Computed values

Task: estimate the HSE06 result for Bi$_{2}$MgB$_{4}$O$_{10}$ (space group P2$_{1}$/c).
Answer: theoretical smallest direct band-gap energy E$_{g}$,dir 4.16 eV and density ρ 6.60 g/cm3